Computed values

film of CuPN2(101) on TiO2(100) [P4_2/mnm]
functional: r2SCAN+rVV10
work of separation: 1.33 J/m²
shortest distance across: 1.82 Å
interface dipole: -1.57 eV

film of HfN(100) on Rb2TeCl6(100)
functional: r2SCAN+rVV10
remark: this method failed a lab check: work of separation
work of separation: 0.505 J/m²

film of WC(10-10) on hexagonal CuI(11-20)
functional: r2SCAN+rVV10
remark: this method failed a lab check: work of separation
work of separation: 0.977 J/m²

Cmc21 MoP2(010) on P42/mnm MgF2(110)
functional: r2SCAN+rVV10
remark: this method failed a lab check: work of separation
work of separation: 0.261 J/m²

film of NbBO4(100) on GaAs(110)
functional: r2SCAN+rVV10
work of separation: 1.20 J/m²
shortest distance across: 1.92 Å
interface dipole: 0.258 eV

film of AlB2-type YSi2(10-11) on CaMg2As2(0001), lattice match 2
functional: r2SCAN+rVV10
remark: this method failed a lab check: work of separation
work of separation: 0.873 J/m²

film of InS(010) on KYS2(10-14)
functional: r2SCAN+rVV10
work of separation: 0.864 J/m²
shortest distance across: 2.61 Å
interface dipole: 2.26 eV

film of MgRh2O4(100) on MgO(100)
functional: r2SCAN+rVV10
work of separation: 1.49 J/m²
shortest distance across: 2.01 Å
interface dipole: 0.838 eV

film of cubic CdS(111)A on InSe(0001) [P-6m2]
functional: r2SCAN+rVV10
work of separation: 0.369 J/m²
shortest distance across: 3.06 Å
interface dipole: 0.380 eV

film of Ni3S2(10-11) on InP(110)
functional: r2SCAN+rVV10
remark: this method failed a lab check: work of separation
work of separation: 0.990 J/m²

film of Pt(110) on PrHg(110), lattice match 4
functional: r2SCAN+rVV10
work of separation: 4.45 J/m²
shortest distance across: 2.63 Å
contact potential: 2.15 eV

film of CaGeN2(110) on Ge(111), lattice match 2
functional: r2SCAN+rVV10
work of separation: 1.69 J/m²
shortest distance across: 1.92 Å
interface dipole: -1.66 eV

NiAl(110) in contact with Zr-terminated CaZrO3(010)
functional: r2SCAN+rVV10
remark: this method failed a lab check: a work of adhesion's change between two substrates
work of separation: 1.28 J/m²
work of adhesion (at most twice the metal's surface energy): 1.28 J/m²
contact angle: 111 degrees

film of CsCl(100) on MgO(100)
functional: r2SCAN+rVV10
work of separation: 0.267 J/m²
shortest distance across: 2.63 Å
interface dipole: 0.126 eV

film of AgScSe2(0001) on TeO2(110), lattice match 2
functional: r2SCAN+rVV10
work of separation: 0.891 J/m²
shortest distance across: 2.24 Å
interface dipole: 0.588 eV

film of InAs(110) on HfSe3(001)
functional: r2SCAN+rVV10
work of separation: 0.236 J/m²
shortest distance across: 3.41 Å
interface dipole: 0.158 eV